First-principles data

TaNb5N6 (Pmm2), +1% biaxial strain in the (100) plane, other dimensions held / DFT-PBEsol / mean distance to the nearest neighbour 2.225 Å / shortest distance from Ta to its first shell of neighbours 2.223 Å / longest distance from Ta to its first shell of neighbours 2.223 Å
Y5Si3 (P63/mcm), -1% uniaxial strain along [0001] / DFT (r2SCAN) / density of states within about 0.4 eV of the Fermi level 0.559 states/eV per atom / energy relative to the unstrained cell 0.864 meV/atom / uniaxial stress, positive in tension -1.163 GPa
PtRuGeSi (Pmn21) / MACE-MPA-0 (machine-learned potential) (remark: doubtful: it relaxed to a cell whose proportions differ from the given one's by over 8%) / volume 15.2 Å³ per atom
FeCoNi2 (Pmm2), biaxially strained by +2.4% in the (010) plane / WC / net magnetic moment 1.41 μB per atom